1. Hf3Zr2Bi2 (C2/m): r2SCAN meta-GGA elastic constant (C44) 64.4 GPa, elastic constant (C55) 44.6 GPa, elastic constant (C66) 76.3 GPa, elastic constant (C15) 16.9 GPa, elastic constant (C25) 7.3 GPa, elastic constant (C35) -8.3 GPa
2. Nb2AuN (Cmcm, no. 63): r2SCAN meta-GGA elastic constant (C44) 81.8 GPa, elastic constant (C55) 76.9 GPa, elastic constant (C66) 44.8 GPa
3. AcMn3Cr4O12 (Im-3, no. 204): r²SCAN+U elastic constant (C11) 391 GPa, elastic constant (C12) 124 GPa, elastic constant (C44) 101 GPa
4. C11H14OS (P-1, no. 2): r²SCAN+rVV10 elastic constant (C24) 3.3 GPa, elastic constant (C25) 0.8 GPa, elastic constant (C26) 0.5 GPa, elastic constant (C34) 2.6 GPa, elastic constant (C35) 0.6 GPa, elastic constant (C36) -0.9 GPa
5. IrCl4F6 (P21/c): r²SCAN+rVV10 elastic constant (C11) 24.6 GPa, elastic constant (C12) 7.9 GPa, elastic constant (C13) 10.5 GPa, elastic constant (C22) 19.7 GPa, elastic constant (C23) 4.9 GPa, elastic constant (C33) 25.0 GPa
6. Mn3O4F2 (P-1, no. 2): r²SCAN+U elastic constant (C11) 280 GPa, elastic constant (C12) 147 GPa, elastic constant (C13) 141 GPa, elastic constant (C22) 266 GPa, elastic constant (C23) 114 GPa, elastic constant (C33) 359 GPa
7. NbS4 (C2/c, no. 15): r²SCAN+rVV10 elastic constant (C11) 86.8 GPa, elastic constant (C12) 11.1 GPa, elastic constant (C13) 34.3 GPa, elastic constant (C22) 26.4 GPa, elastic constant (C23) 8.9 GPa, elastic constant (C33) 36.5 GPa
8. LaY6In (P4/mmm, no. 123): r2SCAN meta-GGA elastic constant (C11) 58.2 GPa, elastic constant (C12) 28.0 GPa, elastic constant (C13) 31.2 GPa, elastic constant (C33) 62.3 GPa, elastic constant (C44) 37.1 GPa, elastic constant (C66) 33.5 GPa